First-principles data

Within GGA-PBEsol, P_{S} (next to 1 Cu and 3 Rh) in rhombohedral Rh3Cu3S8 (space group R-3m, #166) (3.12% P doping) is found to have an electronic density of states near the Fermi level (within about 0.4 eV) of 0.570 states/eV per atom.
Within LDA+SOC, the lacunar spinel V4GeSe8 (001) surface (space group F-43m, #216) (5.0 Å thick film) (remark: doubtful: it includes the strain energy of another functional's geometry) is found to have a surface energy of 0.49 J m⁻².
Hf substituting for Sr (9-fold site) in Sr2Ir2InSi (space group P4mm) (1 in 8) was studied in r²SCAN+SOC, where its substitution energy E_sub equals 0.52 eV.
La2ScZn (space group P4mm) was studied in r²SCAN, where its V/N equals 28.0 Å3/atom.
Within N12, C54-TiSi2 is found to have an electronic density of states near the Fermi level (within about 0.4 eV) of 0.385 states/eV per atom.
Sr_{Ba} in rhombohedral Ba3Cr2S6 (space group R-3c, #167) (1 out of 12) was studied in HSE (remark: not the ground state), where its calculated width of the largest electronic gap close to E_F equals 1.961 eV, its calculated highest occupied to lowest unoccupied eigenvalue gap equals 1.961 eV, its cell spin magnetic moment equals 24 Bohr magnetons and its maximum atom-resolved spin moment equals 3.089 Bohr magnetons.
Within MACE-MPA-0 (machine-learned potential), the tetragonal Pt4PdZn5 (110) surface (space group P4/mmm, #123) (8.0 Å thick film) is found to have a surface energy of 1.40 J m⁻².
the monoclinic ordered Cd0.4Zn0.6S (010) surface (space group Cm, #8) (5.8 Å thick film) was studied in HSE, where its surface energy equals 0.45 J m⁻².